Relaxed structures from a DFT study of the reaction SiCl2* → SiCl* + Cl* (decomposition of an adsorbed fragment; the group's Cl moves to a surface Ge atom that is two bonds from its site) bridging the two atoms of one dimer (Ge and Ge) on otherwise clean Ge(001)-2×1

They can include metastable forms and reference structures, such as a clean host or a free molecule. Learned potentials proposed many of the starting structures, and made any amorphous part.

A slab (Cl2Ge112H32Si), relaxed in r2SCAN+rVV10 with the first 64 atoms held:
147
Lattice="16.001 0 0 0 16.001 0 0 0 25" pbc="T T F"
H 2 0.829 6
H 6 0.829 6
H 10.001 0.829 6
H 14.001 0.829 6
H 2 3.171 6
H 6 3.171 6
H 10.001 3.171 6
H 14.001 3.171 6
H 2 4.829 6
H 6 4.829 6
H 10.001 4.829 6
H 14.001 4.829 6
H 2 7.171 6
H 6 7.171 6
H 10.001 7.171 6
H 14.001 7.171 6
H 2 8.83 6
H 6 8.83 6
H 10.001 8.83 6
H 14.001 8.83 6
H 2 11.172 6
H 6 11.172 6
H 10.001 11.172 6
H 14.001 11.172 6
H 2 12.83 6
H 6 12.83 6
H 10.001 12.83 6
H 14.001 12.83 6
H 2 15.172 6
H 6 15.172 6
H 10.001 15.172 6
H 14.001 15.172 6
Ge 2 2 7
Ge 6 2 7
Ge 10.001 2 7
Ge 14.001 2 7
Ge 2 6 7
Ge 6 6 7
Ge 10.001 6 7
Ge 14.001 6 7
Ge 2 10.001 7
Ge 6 10.001 7
Ge 10.001 10.001 7
Ge 14.001 10.001 7
Ge 2 14.001 7
Ge 6 14.001 7
Ge 10.001 14.001 7
Ge 14.001 14.001 7
Ge 0 2 8.414
Ge 4 2 8.414
Ge 8.001 2 8.414
Ge 12.001 2 8.414
Ge 0 6 8.414
Ge 4 6 8.414
Ge 8.001 6 8.414
Ge 12.001 6 8.414
Ge 0 10.001 8.414
Ge 4 10.001 8.414
Ge 8.001 10.001 8.414
Ge 12.001 10.001 8.414
Ge 0 14.001 8.414
Ge 4 14.001 8.414
Ge 8.001 14.001 8.414
Ge 12.001 14.001 8.414
Ge 4.061 0 9.821
Ge 7.989 0 9.825
Ge 12.064 0 9.823
Ge 15.985 0 9.828
Ge 4.014 4 9.824
Ge 7.939 3.998 9.822
Ge 12.014 3.996 9.818
Ge 15.944 3.998 9.819
Ge 4.068 8 9.829
Ge 7.986 8.001 9.829
Ge 12.041 8 9.83
Ge 15.986 8.001 9.827
Ge 4.015 12 9.824
Ge 7.939 12.003 9.822
Ge 12.015 12.004 9.817
Ge 15.943 12.003 9.819
Ge 2.031 0.001 11.144
Ge 10.036 0 11.148
Ge 1.969 4.001 11.145
Ge 9.975 3.996 11.137
Ge 2.032 8.001 11.146
Ge 1.969 12.001 11.145
Ge 9.975 12.003 11.136
Ge 10.018 8.001 11.174
Ge 6.026 0 11.323
Ge 14.026 0 11.335
Ge 5.971 4.003 11.328
Ge 13.974 3.989 11.315
Ge 6.033 8.001 11.343
Ge 14.015 8.001 11.322
Ge 5.971 11.999 11.328
Ge 13.973 12.013 11.315
Ge 1.997 2.001 12.535
Ge 9.995 2.002 12.532
Ge 1.999 6.001 12.535
Ge 9.957 5.98 12.531
Ge 1.999 10.002 12.537
Ge 9.957 10.021 12.532
Ge 1.997 14.002 12.533
Ge 9.995 13.997 12.529
Ge 5.991 1.998 12.78
Ge 13.996 2.002 12.795
Ge 6.006 5.992 12.804
Ge 14.023 5.988 12.767
Ge 6.006 10.01 12.802
Ge 14.022 10.013 12.766
Ge 5.992 14.003 12.782
Ge 13.996 13.999 12.797
Ge 3.911 1.872 14.128
Ge 11.905 1.855 14.135
Ge 0.084 2.128 14.13
Ge 8.074 2.123 14.116
Ge 0.089 5.865 14.134
Ge 8.101 5.859 14.131
Ge 11.911 5.977 14.063
Ge 3.913 6.132 14.131
Ge 3.914 9.871 14.13
Ge 11.911 10.026 14.064
Ge 0.088 10.131 14.134
Ge 8.1 10.141 14.132
Ge 0.085 13.869 14.129
Ge 8.077 13.877 14.114
Ge 3.909 14.131 14.127
Ge 11.904 14.148 14.133
Ge 8.982 0 14.901
Ge 3.012 4.002 14.916
Ge 0.983 7.998 14.918
Ge 3.012 12 14.915
Ge 0.984 15.999 14.914
Ge 10.941 3.931 14.97
Ge 10.941 12.073 14.97
Ge 8.627 8 15.215
Ge 11.249 8.002 15.248
Ge 3.374 0.001 15.742
Ge 11.368 0.001 15.748
Ge 0.62 3.994 15.748
Ge 3.375 8.002 15.746
Ge 0.62 12.003 15.748
Ge 8.548 3.979 15.76
Ge 8.547 12.022 15.76
Si 9.926 7.999 17.191
Cl 10.003 6.317 18.37
Cl 9.999 9.678 18.373

A slab (Cl2Ge112H32Si), relaxed in r2SCAN+rVV10 with the first 64 atoms held:
147
Lattice="16.001 0 0 0 16.001 0 0 0 25" pbc="T T F"
H 2 0.829 6
H 6 0.829 6
H 10.001 0.829 6
H 14.001 0.829 6
H 2 3.171 6
H 6 3.171 6
H 10.001 3.171 6
H 14.001 3.171 6
H 2 4.829 6
H 6 4.829 6
H 10.001 4.829 6
H 14.001 4.829 6
H 2 7.171 6
H 6 7.171 6
H 10.001 7.171 6
H 14.001 7.171 6
H 2 8.83 6
H 6 8.83 6
H 10.001 8.83 6
H 14.001 8.83 6
H 2 11.172 6
H 6 11.172 6
H 10.001 11.172 6
H 14.001 11.172 6
H 2 12.83 6
H 6 12.83 6
H 10.001 12.83 6
H 14.001 12.83 6
H 2 15.172 6
H 6 15.172 6
H 10.001 15.172 6
H 14.001 15.172 6
Ge 2 2 7
Ge 6 2 7
Ge 10.001 2 7
Ge 14.001 2 7
Ge 2 6 7
Ge 6 6 7
Ge 10.001 6 7
Ge 14.001 6 7
Ge 2 10.001 7
Ge 6 10.001 7
Ge 10.001 10.001 7
Ge 14.001 10.001 7
Ge 2 14.001 7
Ge 6 14.001 7
Ge 10.001 14.001 7
Ge 14.001 14.001 7
Ge 0 2 8.414
Ge 4 2 8.414
Ge 8.001 2 8.414
Ge 12.001 2 8.414
Ge 0 6 8.414
Ge 4 6 8.414
Ge 8.001 6 8.414
Ge 12.001 6 8.414
Ge 0 10.001 8.414
Ge 4 10.001 8.414
Ge 8.001 10.001 8.414
Ge 12.001 10.001 8.414
Ge 0 14.001 8.414
Ge 4 14.001 8.414
Ge 8.001 14.001 8.414
Ge 12.001 14.001 8.414
Ge 4.016 0 9.828
Ge 7.937 0 9.823
Ge 12.012 -0.001 9.825
Ge 15.94 0 9.821
Ge 4.057 3.998 9.819
Ge 7.986 3.997 9.817
Ge 12.062 3.998 9.822
Ge 15.986 4.001 9.824
Ge 4.015 8 9.827
Ge 7.96 8 9.83
Ge 12.015 8 9.83
Ge 15.934 8.001 9.829
Ge 4.057 12.003 9.819
Ge 7.987 12.004 9.818
Ge 12.061 12.003 9.822
Ge 15.986 12.001 9.824
Ge 1.969 0.001 11.144
Ge 9.965 0 11.148
Ge 2.031 4.002 11.145
Ge 10.025 3.998 11.136
Ge 1.968 8.001 11.147
Ge 2.03 12.003 11.145
Ge 10.026 12.005 11.138
Ge 9.983 8 11.174
Ge 5.975 -0.001 11.335
Ge 13.975 0 11.323
Ge 6.027 3.987 11.315
Ge 14.029 4.002 11.328
Ge 5.985 8 11.322
Ge 13.968 8 11.343
Ge 6.027 12.012 11.315
Ge 14.029 11.997 11.328
Ge 2.002 2.002 12.532
Ge 10.005 2.003 12.528
Ge 1.999 6.001 12.538
Ge 10.044 5.979 12.532
Ge 2.001 10.003 12.534
Ge 10.044 10.022 12.531
Ge 2.002 14.003 12.536
Ge 10.005 13.999 12.533
Ge 6.004 2.001 12.797
Ge 14.009 1.997 12.782
Ge 5.978 5.988 12.766
Ge 13.995 5.991 12.803
Ge 5.978 10.012 12.767
Ge 13.995 10.008 12.804
Ge 6.005 13.998 12.796
Ge 14.008 14.002 12.781
Ge 0.09 1.869 14.128
Ge 8.097 1.853 14.132
Ge 3.913 2.128 14.128
Ge 11.923 2.123 14.114
Ge 3.912 5.865 14.135
Ge 11.901 5.859 14.132
Ge 8.089 5.976 14.065
Ge 0.085 6.127 14.131
Ge 0.087 9.869 14.13
Ge 8.089 10.025 14.064
Ge 3.91 10.132 14.132
Ge 11.899 10.142 14.132
Ge 3.917 13.868 14.131
Ge 11.925 13.877 14.117
Ge 0.088 14.128 14.128
Ge 8.095 14.146 14.135
Ge 11.018 -0.001 14.902
Ge 0.985 3.998 14.919
Ge 3.017 7.998 14.917
Ge 0.987 11.998 14.917
Ge 3.015 15.998 14.913
Ge 9.061 3.929 14.968
Ge 9.06 12.071 14.972
Ge 8.748 8 15.249
Ge 11.37 8 15.213
Ge 8.632 0 15.748
Ge 3.379 3.993 15.748
Ge 0.626 7.998 15.744
Ge 3.379 12.002 15.749
Ge 0.624 15.999 15.742
Ge 11.455 3.978 15.76
Ge 11.453 12.021 15.761
Si 10.075 8 17.191
Cl 10 6.319 18.371
Cl 9.998 9.68 18.372

A slab (Cl2Ge112H34Si), relaxed in r2SCAN+rVV10 with the first 64 atoms held:
149
Lattice="16.001 0 0 0 16.001 0 0 0 25" pbc="T T F"
H 2 0.829 6
H 6 0.829 6
H 10.001 0.829 6
H 14.001 0.829 6
H 2 3.171 6
H 6 3.171 6
H 10.001 3.171 6
H 14.001 3.171 6
H 2 4.829 6
H 6 4.829 6
H 10.001 4.829 6
H 14.001 4.829 6
H 2 7.171 6
H 6 7.171 6
H 10.001 7.171 6
H 14.001 7.171 6
H 2 8.83 6
H 6 8.83 6
H 10.001 8.83 6
H 14.001 8.83 6
H 2 11.172 6
H 6 11.172 6
H 10.001 11.172 6
H 14.001 11.172 6
H 2 12.83 6
H 6 12.83 6
H 10.001 12.83 6
H 14.001 12.83 6
H 2 15.172 6
H 6 15.172 6
H 10.001 15.172 6
H 14.001 15.172 6
Ge 2 2 7
Ge 6 2 7
Ge 10.001 2 7
Ge 14.001 2 7
Ge 2 6 7
Ge 6 6 7
Ge 10.001 6 7
Ge 14.001 6 7
Ge 2 10.001 7
Ge 6 10.001 7
Ge 10.001 10.001 7
Ge 14.001 10.001 7
Ge 2 14.001 7
Ge 6 14.001 7
Ge 10.001 14.001 7
Ge 14.001 14.001 7
Ge 0 2 8.414
Ge 4 2 8.414
Ge 8.001 2 8.414
Ge 12.001 2 8.414
Ge 0 6 8.414
Ge 4 6 8.414
Ge 8.001 6 8.414
Ge 12.001 6 8.414
Ge 0 10.001 8.414
Ge 4 10.001 8.414
Ge 8.001 10.001 8.414
Ge 12.001 10.001 8.414
Ge 0 14.001 8.414
Ge 4 14.001 8.414
Ge 8.001 14.001 8.414
Ge 12.001 14.001 8.414
Ge 4.018 -0.001 9.827
Ge 7.943 -0.001 9.825
Ge 15.945 -0.001 9.821
Ge 4.057 3.998 9.82
Ge 7.98 3.997 9.816
Ge 12.052 3.998 9.82
Ge 15.987 4 9.826
Ge 4.015 8.001 9.827
Ge 7.961 8.001 9.83
Ge 12.017 8.003 9.826
Ge 15.939 8.002 9.827
Ge 4.057 12.002 9.821
Ge 7.986 12.006 9.818
Ge 12.06 12.004 9.823
Ge 15.983 12 9.828
Ge 12.016 15.998 9.821
Ge 1.972 0 11.146
Ge 9.977 0.002 11.146
Ge 2.031 4 11.149
Ge 10.017 3.997 11.135
Ge 1.97 7.998 11.149
Ge 2.029 12 11.146
Ge 10.024 12.006 11.139
Ge 9.989 8.003 11.168
Ge 5.976 0 11.333
Ge 6.024 3.986 11.32
Ge 14.021 4.002 11.321
Ge 5.984 8 11.32
Ge 13.972 8.007 11.335
Ge 6.027 12.009 11.319
Ge 14.024 11.995 11.335
Ge 13.977 15.996 11.319
Ge 2.004 1.999 12.539
Ge 9.97 1.998 12.512
Ge 2.003 5.999 12.543
Ge 10.01 5.988 12.514
Ge 2 10 12.537
Ge 10.038 10.023 12.528
Ge 2.002 14 12.535
Ge 10 14.002 12.538
Ge 6.008 1.994 12.799
Ge 14.02 1.996 12.772
Ge 5.978 5.994 12.766
Ge 14.013 5.995 12.786
Ge 5.981 10.008 12.773
Ge 13.987 10.004 12.813
Ge 6 13.998 12.795
Ge 14.007 14.003 12.787
Ge 8.095 5.987 14.035
Ge 0.092 1.869 14.135
Ge 8.112 1.865 14.109
Ge 11.909 2.011 14.066
Ge 3.92 2.132 14.133
Ge 3.917 5.867 14.139
Ge 11.896 5.973 14.073
Ge 0.089 6.128 14.138
Ge 0.085 9.868 14.133
Ge 8.093 10.016 14.075
Ge 3.91 10.133 14.135
Ge 11.882 10.133 14.136
Ge 3.913 13.873 14.131
Ge 11.923 13.855 14.13
Ge 0.089 14.128 14.13
Ge 8.087 14.145 14.141
Ge 3.016 0.003 14.918
Ge 0.995 3.999 14.921
Ge 3.019 7.999 14.922
Ge 0.987 11.997 14.918
Ge 10.954 15.942 14.933
Ge 9.053 12.067 14.979
Ge 8.719 3.953 15.251
Ge 11.222 3.987 15.344
Ge 8.71 7.991 15.271
Ge 11.33 8.028 15.26
Ge 3.378 12.005 15.749
Ge 0.624 15.996 15.747
Ge 8.573 0.016 15.758
Ge 3.389 3.996 15.757
Ge 0.625 8.001 15.75
Ge 11.448 12.003 15.772
H 11.72 3.963 16.796
Si 10.021 7.934 17.224
Cl 7.949 4.032 17.303
H 9.999 6.68 18.017
Cl 9.969 9.557 18.484

A slab (Cl2Ge112H32Si), relaxed in r2SCAN+rVV10 with the first 64 atoms held:
147
Lattice="16.001 0 0 0 16.001 0 0 0 25" pbc="T T F"
H 2 0.829 6
H 6 0.829 6
H 10.001 0.829 6
H 14.001 0.829 6
H 2 3.171 6
H 6 3.171 6
H 10.001 3.171 6
H 14.001 3.171 6
H 2 4.829 6
H 6 4.829 6
H 10.001 4.829 6
H 14.001 4.829 6
H 2 7.171 6
H 6 7.171 6
H 10.001 7.171 6
H 14.001 7.171 6
H 2 8.83 6
H 6 8.83 6
H 10.001 8.83 6
H 14.001 8.83 6
H 2 11.172 6
H 6 11.172 6
H 10.001 11.172 6
H 14.001 11.172 6
H 2 12.83 6
H 6 12.83 6
H 10.001 12.83 6
H 14.001 12.83 6
H 2 15.172 6
H 6 15.172 6
H 10.001 15.172 6
H 14.001 15.172 6
Ge 2 2 7
Ge 6 2 7
Ge 10.001 2 7
Ge 14.001 2 7
Ge 2 6 7
Ge 6 6 7
Ge 10.001 6 7
Ge 14.001 6 7
Ge 2 10.001 7
Ge 6 10.001 7
Ge 10.001 10.001 7
Ge 14.001 10.001 7
Ge 2 14.001 7
Ge 6 14.001 7
Ge 10.001 14.001 7
Ge 14.001 14.001 7
Ge 0 2 8.414
Ge 4 2 8.414
Ge 8.001 2 8.414
Ge 12.001 2 8.414
Ge 0 6 8.414
Ge 4 6 8.414
Ge 8.001 6 8.414
Ge 12.001 6 8.414
Ge 0 10.001 8.414
Ge 4 10.001 8.414
Ge 8.001 10.001 8.414
Ge 12.001 10.001 8.414
Ge 0 14.001 8.414
Ge 4 14.001 8.414
Ge 8.001 14.001 8.414
Ge 12.001 14.001 8.414
Ge 4.017 0.001 9.829
Ge 7.939 0.001 9.829
Ge 15.938 0.003 9.824
Ge 4.057 3.997 9.818
Ge 7.985 3.999 9.826
Ge 12.058 4 9.827
Ge 15.989 3.998 9.823
Ge 4.012 8.001 9.821
Ge 7.951 8.002 9.824
Ge 12.027 8.004 9.818
Ge 15.944 8.002 9.821
Ge 4.051 12.006 9.815
Ge 7.986 11.993 9.833
Ge 12.052 11.995 9.836
Ge 15.988 12.004 9.819
Ge 12.014 15.998 9.825
Ge 1.967 0.006 11.145
Ge 9.975 0.001 11.147
Ge 2.032 4 11.146
Ge 1.971 7.999 11.147
Ge 9.991 7.979 11.14
Ge 2.027 12.008 11.145
Ge 10.026 3.963 11.152
Ge 10.022 11.989 11.184
Ge 5.973 0.016 11.339
Ge 13.971 0.018 11.328
Ge 6.019 3.983 11.317
Ge 14.032 3.994 11.32
Ge 5.976 8 11.314
Ge 13.979 8.002 11.325
Ge 6.015 12.028 11.314
Ge 14.031 12.021 11.323
Ge 1.999 2.003 12.541
Ge 1.999 6 12.539
Ge 10.014 5.99 12.508
Ge 1.999 10.004 12.526
Ge 1.998 14.006 12.535
Ge 9.974 1.977 12.558
Ge 10.014 9.937 12.573
Ge 9.991 14 12.55
Ge 5.945 10.02 12.744
Ge 6.018 2.007 12.817
Ge 13.978 2.009 12.803
Ge 5.97 5.992 12.753
Ge 14.001 5.993 12.769
Ge 14.029 10.019 12.768
Ge 5.996 14.014 12.797
Ge 14.006 14.021 12.785
Ge 8.085 5.925 14.015
Ge 0.076 1.877 14.126
Ge 8.114 1.929 14.142
Ge 3.917 2.141 14.134
Ge 11.905 5.832 14.074
Ge 3.914 5.863 14.136
Ge 0.077 6.126 14.121
Ge 0.095 9.879 14.123
Ge 8.023 10.046 14.075
Ge 3.897 10.14 14.131
Ge 11.954 10.153 14.113
Ge 3.908 13.884 14.13
Ge 11.913 13.961 14.114
Ge 0.085 14.143 14.131
Ge 11.895 2.182 14.153
Ge 8.072 14.203 14.155
Ge 3.01 0.015 14.918
Ge 10.979 0.066 14.925
Ge 0.984 4.001 14.916
Ge 3.014 7.997 14.908
Ge 0.985 12.013 14.914
Ge 9.03 12.105 14.933
Ge 11.449 7.984 15.121
Ge 8.602 7.97 15.23
Ge 8.868 3.975 15.297
Ge 0.618 0.012 15.745
Ge 0.619 8 15.734
Ge 3.376 12.013 15.748
Ge 11.419 12.046 15.67
Ge 8.596 0.06 15.766
Ge 3.377 4 15.76
Ge 11.4 4.053 15.787
Si 10.066 7.975 17.071
Cl 7.833 4.075 17.245
Cl 10.05 9.911 17.878

A slab (Cl2Ge112H32Si), relaxed in r2SCAN+rVV10 with the first 64 atoms held:
147
Lattice="16.001 0 0 0 16.001 0 0 0 25" pbc="T T F"
H 2 0.829 6
H 6 0.829 6
H 10.001 0.829 6
H 14.001 0.829 6
H 2 3.171 6
H 6 3.171 6
H 10.001 3.171 6
H 14.001 3.171 6
H 2 4.829 6
H 6 4.829 6
H 10.001 4.829 6
H 14.001 4.829 6
H 2 7.171 6
H 6 7.171 6
H 10.001 7.171 6
H 14.001 7.171 6
H 2 8.83 6
H 6 8.83 6
H 10.001 8.83 6
H 14.001 8.83 6
H 2 11.172 6
H 6 11.172 6
H 10.001 11.172 6
H 14.001 11.172 6
H 2 12.83 6
H 6 12.83 6
H 10.001 12.83 6
H 14.001 12.83 6
H 2 15.172 6
H 6 15.172 6
H 10.001 15.172 6
H 14.001 15.172 6
Ge 2 2 7
Ge 6 2 7
Ge 10.001 2 7
Ge 14.001 2 7
Ge 2 6 7
Ge 6 6 7
Ge 10.001 6 7
Ge 14.001 6 7
Ge 2 10.001 7
Ge 6 10.001 7
Ge 10.001 10.001 7
Ge 14.001 10.001 7
Ge 2 14.001 7
Ge 6 14.001 7
Ge 10.001 14.001 7
Ge 14.001 14.001 7
Ge 0 2 8.414
Ge 4 2 8.414
Ge 8.001 2 8.414
Ge 12.001 2 8.414
Ge 0 6 8.414
Ge 4 6 8.414
Ge 8.001 6 8.414
Ge 12.001 6 8.414
Ge 0 10.001 8.414
Ge 4 10.001 8.414
Ge 8.001 10.001 8.414
Ge 12.001 10.001 8.414
Ge 0 14.001 8.414
Ge 4 14.001 8.414
Ge 8.001 14.001 8.414
Ge 12.001 14.001 8.414
Ge 4.024 0.003 9.833
Ge 7.938 0 9.829
Ge 15.946 0 9.819
Ge 4.06 3.996 9.818
Ge 7.977 4 9.825
Ge 12.05 4.002 9.824
Ge 15.994 3.998 9.822
Ge 4.016 8 9.823
Ge 7.949 8.002 9.824
Ge 12.023 8.003 9.82
Ge 15.947 8.003 9.818
Ge 4.049 12.006 9.813
Ge 7.985 11.994 9.834
Ge 12.051 11.994 9.837
Ge 15.985 12.004 9.822
Ge 12.01 15.999 9.827
Ge 1.972 0.004 11.144
Ge 2.036 4 11.148
Ge 10.019 3.97 11.148
Ge 1.973 8 11.145
Ge 9.985 7.983 11.143
Ge 2.025 12.006 11.145
Ge 9.968 0.007 11.151
Ge 10.022 11.991 11.186
Ge 13.978 0.004 11.315
Ge 6.015 3.98 11.325
Ge 14.029 3.994 11.308
Ge 5.979 7.992 11.321
Ge 13.982 8.008 11.319
Ge 6.012 12.03 11.311
Ge 14.027 12.014 11.329
Ge 5.981 0.027 11.351
Ge 2.003 2 12.541
Ge 2 6.002 12.539
Ge 9.987 5.993 12.51
Ge 1.997 10.003 12.527
Ge 1.999 14.005 12.535
Ge 9.946 1.992 12.552
Ge 10.009 9.94 12.576
Ge 9.985 14.004 12.554
Ge 5.942 10.023 12.737
Ge 6.054 2.012 12.842
Ge 14.014 2 12.774
Ge 5.995 5.987 12.765
Ge 14.031 5.993 12.754
Ge 14.024 10.013 12.779
Ge 5.994 14.015 12.796
Ge 14.007 14.018 12.788
Ge 11.919 5.926 14.025
Ge 0.086 1.871 14.133
Ge 11.914 2.05 14.084
Ge 3.928 2.139 14.126
Ge 8.089 5.811 14.065
Ge 3.922 5.864 14.126
Ge 0.088 6.127 14.132
Ge 0.095 9.874 14.127
Ge 8.013 10.049 14.074
Ge 3.897 10.139 14.129
Ge 11.942 10.136 14.123
Ge 3.907 13.884 14.131
Ge 11.913 13.928 14.12
Ge 0.087 14.14 14.132
Ge 8.144 2.054 14.205
Ge 8.066 14.197 14.16
Ge 3.014 0.018 14.917
Ge 10.939 0.004 14.945
Ge 0.985 3.998 14.923
Ge 3.021 7.994 14.907
Ge 0.985 12.009 14.914
Ge 9.03 12.1 14.938
Ge 8.565 7.937 15.17
Ge 11.425 7.996 15.192
Ge 11.067 4.008 15.325
Ge 8.567 0.084 15.743
Ge 3.38 4 15.747
Ge 0.625 8.001 15.743
Ge 3.376 12.012 15.747
Ge 11.418 12.027 15.685
Ge 0.62 0.005 15.751
Ge 8.535 4.013 15.765
Si 9.97 7.966 17.068
Cl 12.157 4.038 17.243
Cl 9.948 9.896 17.888

A slab (Cl2Ge112H34Si), relaxed in r2SCAN+rVV10 with the first 64 atoms held:
149
Lattice="16.001 0 0 0 16.001 0 0 0 25" pbc="T T F"
H 2 0.829 6
H 6 0.829 6
H 10.001 0.829 6
H 14.001 0.829 6
H 2 3.171 6
H 6 3.171 6
H 10.001 3.171 6
H 14.001 3.171 6
H 2 4.829 6
H 6 4.829 6
H 10.001 4.829 6
H 14.001 4.829 6
H 2 7.171 6
H 6 7.171 6
H 10.001 7.171 6
H 14.001 7.171 6
H 2 8.83 6
H 6 8.83 6
H 10.001 8.83 6
H 14.001 8.83 6
H 2 11.172 6
H 6 11.172 6
H 10.001 11.172 6
H 14.001 11.172 6
H 2 12.83 6
H 6 12.83 6
H 10.001 12.83 6
H 14.001 12.83 6
H 2 15.172 6
H 6 15.172 6
H 10.001 15.172 6
H 14.001 15.172 6
Ge 2 2 7
Ge 6 2 7
Ge 10.001 2 7
Ge 14.001 2 7
Ge 2 6 7
Ge 6 6 7
Ge 10.001 6 7
Ge 14.001 6 7
Ge 2 10.001 7
Ge 6 10.001 7
Ge 10.001 10.001 7
Ge 14.001 10.001 7
Ge 2 14.001 7
Ge 6 14.001 7
Ge 10.001 14.001 7
Ge 14.001 14.001 7
Ge 0 2 8.414
Ge 4 2 8.414
Ge 8.001 2 8.414
Ge 12.001 2 8.414
Ge 0 6 8.414
Ge 4 6 8.414
Ge 8.001 6 8.414
Ge 12.001 6 8.414
Ge 0 10.001 8.414
Ge 4 10.001 8.414
Ge 8.001 10.001 8.414
Ge 12.001 10.001 8.414
Ge 0 14.001 8.414
Ge 4 14.001 8.414
Ge 8.001 14.001 8.414
Ge 12.001 14.001 8.414
Ge 4.018 0.001 9.827
Ge 7.943 0.001 9.825
Ge 12.016 0.003 9.821
Ge 15.945 0.001 9.821
Ge 4.058 3.999 9.821
Ge 7.985 3.995 9.818
Ge 12.06 3.997 9.823
Ge 15.983 4.001 9.827
Ge 4.015 7.999 9.827
Ge 7.962 8 9.83
Ge 12.016 7.998 9.826
Ge 15.939 8 9.827
Ge 4.057 12.003 9.82
Ge 7.98 12.004 9.816
Ge 12.052 12.003 9.821
Ge 15.988 12.002 9.826
Ge 1.972 -0.001 11.146
Ge 2.029 4.002 11.146
Ge 10.024 3.995 11.138
Ge 1.97 8.001 11.149
Ge 2.031 12.002 11.149
Ge 10.017 12.004 11.135
Ge 9.978 15.998 11.146
Ge 9.989 7.997 11.169
Ge 5.976 0.001 11.333
Ge 13.976 0.006 11.319
Ge 6.028 3.992 11.319
Ge 14.024 4.006 11.335
Ge 5.984 8 11.32
Ge 13.972 7.994 11.335
Ge 6.023 12.014 11.319
Ge 14.02 11.999 11.321
Ge 2.002 2 12.533
Ge 9.999 1.998 12.534
Ge 1.999 6 12.539
Ge 10.038 5.977 12.53
Ge 2.003 10.002 12.541
Ge 10.01 10.013 12.514
Ge 2.004 14.002 12.541
Ge 9.97 14.003 12.514
Ge 6 2.003 12.796
Ge 14.007 1.998 12.789
Ge 5.982 5.992 12.772
Ge 13.987 5.997 12.812
Ge 5.977 10.006 12.766
Ge 14.013 10.006 12.787
Ge 6.009 14.007 12.797
Ge 14.02 14.005 12.772
Ge 8.095 10.013 14.034
Ge 0.091 1.871 14.129
Ge 8.089 1.855 14.139
Ge 3.911 2.131 14.13
Ge 11.92 2.147 14.128
Ge 3.911 5.87 14.136
Ge 11.883 5.869 14.136
Ge 8.093 5.984 14.077
Ge 0.083 6.132 14.133
Ge 0.09 9.871 14.138
Ge 11.896 10.029 14.073
Ge 3.916 10.136 14.138
Ge 3.922 13.871 14.134
Ge 11.909 13.991 14.068
Ge 0.09 14.129 14.136
Ge 8.111 14.136 14.109
Ge 10.953 0.06 14.933
Ge 0.987 4.003 14.917
Ge 3.019 8.004 14.922
Ge 0.996 12 14.921
Ge 3.017 15.999 14.918
Ge 9.054 3.933 14.98
Ge 8.717 12.046 15.25
Ge 8.711 8.01 15.271
Ge 11.33 7.975 15.259
Ge 11.22 12.015 15.344
Ge 0.625 0.003 15.747
Ge 3.378 3.998 15.749
Ge 11.449 3.998 15.773
Ge 0.625 7.998 15.751
Ge 3.391 12.007 15.757
Ge 8.572 15.985 15.758
H 11.719 12.038 16.797
Si 10.022 8.068 17.224
Cl 7.946 11.967 17.302
H 9.999 9.322 18.018
Cl 9.974 6.444 18.483
